DFT results

r²SCAN predicts that the 119Sn Mössbauer spectrum of MgIrCuSn (F-43m) has an isomeric shift of Sn referred to CaSnO3 or SnO2 of 1.21 mm/s and a quadrupolar splitting for Sn of 0.00 mm/s.